bcc Dy: theory against experiment

Density: calculated: r2SCAN 8.44 g/cm³ | measured: 8.23 g/cm³ (β bcc, 1654 K)